Within HSE06 hybrid DFT, a (001) film of Ni2Al5 (about 10 Å thick, with In for the outermost Al) (remark: doubtful) is found to have a mean density of states in a window of roughly ±0.2 eV centred on E_F of 0.278 states/eV per atom.

NaLiCaMgBr6 [R3] was studied in MS2 (remark: doubtful: it includes the strain energy of another functional's geometry), where its enthalpy of mixing ΔH_mix from the R3 end members Li2CaMgBr6 and Na2CaMgBr6 equals 6.928 meV/atom.